Calculated properties

formula & space group & system & functional & remark & result \\
\hline
SnGeO4 & Pnc2 & -1.5% biaxial strain in the (001) plane & PET-MAD-S 1.6+D3(BJ) (machine-learned potential) & - & strain energy 6.042 meV/atom; direction-averaged in-plane stress σ_ip (positive for tension) -6.189 GPa \\
VHf₃CN₃ & Amm2, No. 38 & +3% shear strain between [010] and [001] & LDA & doubtful & strain energy 4.624 meV/atom; shear stress component 4.611 GPa \\
SnGeSi₂O₈ & Imm2, No. 44 & +2% biaxial strain in the (010) plane & SevenNet-0 (machine-learned potential) & - & strain energy 14.54 meV/atom; direction-averaged in-plane stress σ_ip (positive for tension) 11.61 GPa \\
ordered InTe₀.₅Se₀.₅ & P6̄m2, No. 187 & +4.5% biaxial strain in the (0001) plane, other dimensions held & r2SCAN+D3(BJ) & - & strain energy 29.72 meV/atom; direction-averaged in-plane stress σ_ip (positive for tension) 2.936 GPa \\
CaSr₂F₆ & Immm, No. 71 & +3.6% biaxial strain in the (001) plane, other dimensions held & PBE+D3 & - & strain energy 20.79 meV/atom; direction-averaged in-plane stress σ_ip (positive for tension) 5.524 GPa \\
SnZnN₂ & R3m, No. 160 & +0.75% biaxial strain in the (11-20) plane & SevenNet-0 (machine-learned potential) & - & strain energy 1.207 meV/atom; direction-averaged in-plane stress σ_ip (positive for tension) 1.817 GPa \\
Ba2ZrPbO6 & P4/mmm & -1.5% uniaxial strain along [001] & PW91 & - & strain energy 2.488 meV/atom; uniaxial stress σ (positive in tension) -3.326 GPa \\
L10 NiFe & P4/mmm & -1% biaxial strain in the (001) plane & EAM (force field) & - & strain energy 0.913 meV/atom; direction-averaged in-plane stress σ_ip (positive for tension) -1.347 GPa \\
Al₂BiLaO₆ & R32, No. 155 & -1% biaxial strain in the (0001) plane & PBEsol & - & strain energy 2.982 meV/atom; direction-averaged in-plane stress σ_ip (positive for tension) -4.521 GPa \\
Ti₃CN₂ & Immm, No. 71 & +2.4% biaxial strain in the (010) plane, other dimensions held & GFN1-xTB (tight binding) & - & strain energy 18.51 meV/atom; direction-averaged in-plane stress σ_ip (positive for tension) 11.82 GPa \\
GaIn₅PAs₅ & P3m1, No. 156 & +1.5% biaxial strain in the (0001) plane & PET-OMat-S+D3(BJ) (machine-learned potential) & - & strain energy 4.392 meV/atom; direction-averaged in-plane stress σ_ip (positive for tension) 1.690 GPa \\
MgSnO3 & R32 & -1.2% uniaxial strain along [11-20] & PET-OMat-S (machine-learned potential) & - & strain energy 1.002 meV/atom; uniaxial stress σ (positive in tension) -2.290 GPa \\
α-CsCl & Pm3̄m, No. 221 & +1.5% biaxial strain in the (111) plane & PET-MAD-S 1.6 (machine-learned potential) & - & strain energy 2.209 meV/atom; direction-averaged in-plane stress σ_ip (positive for tension) 0.510 GPa \\
half-Heusler BiNiY & - & -3% biaxial strain in the (001) plane & PET-OMAD-S (machine-learned potential) & - & strain energy 26.67 meV/atom; direction-averaged in-plane stress σ_ip (positive for tension) -6.948 GPa \\
TiNbN2 & P4/mmm & +2% uniaxial strain along [100], other dimensions held & rVV10 & doubtful & strain energy 5.273 meV/atom \\
ZrNb5N6 & R32 & +4.5% biaxial strain in the (10-10) plane & PBEsol & - & strain energy 81.16 meV/atom; direction-averaged in-plane stress σ_ip (positive for tension) 25.59 GPa \\
Zr₂NbO₆ & P3̄m1, No. 164 & +3.6% biaxial strain in the (0001) plane, other dimensions held & r²SCAN & - & strain energy 44.94 meV/atom; direction-averaged in-plane stress σ_ip (positive for tension) 17.43 GPa \\
CaF2-type NiSi₂ & - & +1.5% biaxial strain in the (001) plane & MACE-MPA-0 (machine-learned potential) & - & strain energy 3.420 meV/atom; direction-averaged in-plane stress σ_ip (positive for tension) 2.677 GPa \\
GeSi₁₁ & Cm, No. 8 & -2.4% biaxial strain in the (001) plane, other dimensions held & GFN1-xTB (tight binding) & - & strain energy 16.74 meV/atom; direction-averaged in-plane stress σ_ip (positive for tension) -5.372 GPa \\
PdNiCo₁₀Fe₂Mn₂ & I4/mmm, No. 139 & -2% biaxial strain in the (001) plane & PBEsol & doubtful & strain energy 8.962 meV/atom \\
HfZrN2 & C2/m & +3.6% shear strain between [100] and [010] & PET-OMat-S (machine-learned potential) & - & strain energy 5.873 meV/atom; shear stress component 4.399 GPa \\
Sn₂Ni₃Sb₂ & Cm, No. 8 & -2.4% biaxial strain in the (001) plane & PET-OMat-S (machine-learned potential) & - & strain energy 10.23 meV/atom; direction-averaged in-plane stress σ_ip (positive for tension) -3.858 GPa \\
FeSi-type OsSi & P2₁3, No. 198 & +2% biaxial strain in the (111) plane & r²SCAN & - & strain energy 16.15 meV/atom; direction-averaged in-plane stress σ_ip (positive for tension) 9.280 GPa \\
wurtzite Si₀.₅Ge₀.₅ & - & -2.4% biaxial strain in the (0001) plane & PBE & - & strain energy 15.80 meV/atom; direction-averaged in-plane stress σ_ip (positive for tension) -4.982 GPa \\